DFT results

With PBEsol on HSE06 geometries, we obtain for Hg on a lattice site (Hg$_\text{Ge}$) in Ge (at the measured lattice, charge 0, spin 1, about C3v symmetry, nucleus: Ge with 4 Ge at 2.44 to 2.46 Å, 4.01 Å from the atom with the most spin, mean of 6 alike) (remark: the ground state is unsure; probably depends on the cell's size; sensitive to the k-mesh; the isotropic part lacks core polarization) a ⁷³Ge isotropic HF parameter a of -1.05 MHz and a ⁷³Ge dipolar hyperfine constant T (A∥ = a$_{iso}$ + 2T) of -0.78 MHz.
With r²SCAN on HSE06 geometries, we obtain for a Mo dopant on a Ge site (Mo$_\text{Ge}$) in rutile GeO$_2$ (charge 0, spin 1, about D2h symmetry, nucleus: Ge with 6 O at 1.86 to 1.91 Å, 3.47 Å from the atom with the most spin, mean of 4 alike) (remark: the isotropic part lacks core polarization) a ⁷³Ge isotropic HF parameter a of -8.62 MHz and a ⁷³Ge dipolar hyperfine constant T (A∥ = a$_{iso}$ + 2T) of -0.26 MHz.